crystal & symmetry & case & theory & remark & ω$_{max}$(Γ) [1/cm] \\
\hline
K$_4$H$_2$ClBr & P2/m & pressurized to 2 GPa & r²SCAN+D3(BJ) & without LO-TO splitting & 730 \\
HgGa$_4$As$_4$Te & R3m & - & GGA-PBEsol & without LO-TO splitting & 256 \\
MgZn3Se2Te2 & P3m1 & at 4 GPa & GGA-PBEsol & without LO-TO splitting & 337 \\
CuBC$_4$N$_4$ & P$\bar{4}$3m & ε_[001] = -1.5%, uniaxial & HSEsol & without LO-TO splitting & 2380 \\
intermetallic ZrTiZn$_4$ & F$\bar{4}$3m & +0.75% equibiaxial strain in (001) & PET-OMat-S (machine-learned potential) & without LO-TO splitting & 283 \\
BaSrCdAs$_2$ (barium strontium cadmium arsenide) & Cmc2$_1$ & -3% equibiaxial strain in (001) & GGA-PBEsol & without LO-TO splitting & 197 \\
InAl$_3$P$_3$Sb & P3m1 & - & rVV10 & without LO-TO splitting & 430 \\
B2NP & P-4m2 & at 2 GPa & GGA-PBEsol & without LO-TO splitting & 918 \\
antiperovskite Mg$_3$NAs & - & pressurized to 5 GPa & GGA-PBEsol & without LO-TO splitting & 606 \\
intermetallic SrAg$_2$Zn & R3m & - & MACE-MPA-0 (machine-learned potential) & without LO-TO splitting & 145 \\
KIBr2 & P63/mmc & - & BEEF-vdW & without LO-TO splitting & 191 \\
D022 VAl3 & I4/mmm & -0.5% biaxial strain in the (110) plane & GGA-PBEsol & without LO-TO splitting & 401 \\
hcp Al & P6$_3$/mmc & +3.6% [1$\bar{1}$00]/[0001] shear strain & EAM (force field) & without LO-TO splitting & 290 \\
CaTlO$_6$I & P312 & - & GGA-PBEsol & without LO-TO splitting & 671 \\
TiMo3Ga2C2 & P3m1 & - & SevenNet-l3i5 (machine-learned potential) & without LO-TO splitting & 617 \\
SnGe & Imm2 & - & r²SCAN & without LO-TO splitting & 265 \\